Calculated properties

r2SCAN+rVV10 predicts that ZrO₂ in the tetragonal P42/nmc phase with 3.12% silicon and 3.12% cerium substitution on the cation sublattice (stress-free, Zr₃₀SiCeO₆₄ SQS supercell, one configuration) has a mean Bader charge of Si of 3.30 e, a mean Bader charge of Zr of 2.70 e, a mean Bader charge of Ce of 2.42 e and a mean Bader charge of O of -1.35 e.